Simulation summary

ilmenite-type MgSnO₃
functional: r²SCAN
optical permittivity ε_opt: 3.57
ionic contribution to the dielectric constant: 6.37
refractive index n: 1.89
optical birefringence: 0.089
optical reflectivity at photon energies below Eg: 0.095
αe: 6.21 Å³ per formula unit

monoclinic SnHPO₃ (Cc, no. 9), electrons as charge carriers
functional: r2SCAN+SOC
S (900 K, doping 1e+18 cm⁻³): -791 uV/K
S (900 K, doping 1e+19 cm⁻³): -593 uV/K
S (900 K, doping 1e+20 cm⁻³): -395 uV/K
S (900 K, doping 1e+21 cm⁻³): -199 uV/K

tetragonal Ba₂HfO₄ (barium hafnium oxide) (I4/mmm, no. 139), electrons as charge carriers
functional: r2SCAN+SOC
maximum power factor divided by relaxation time at 300 K with a Seebeck coefficient magnitude of at least 100 μV/K: 3.2 ×10¹⁰ W/(m K² s)
maximum power factor divided by relaxation time at 600 K with a Seebeck coefficient magnitude of at least 100 μV/K: 24 ×10¹⁰ W/(m K² s)

r-BN, holes
functional: HSE06+SOC
S (300 K, doping 1e+18 cm⁻³): 693 uV/K
S (300 K, doping 1e+19 cm⁻³): 495 uV/K
S (300 K, doping 1e+20 cm⁻³): 297 uV/K
S (300 K, doping 1e+21 cm⁻³): 106 uV/K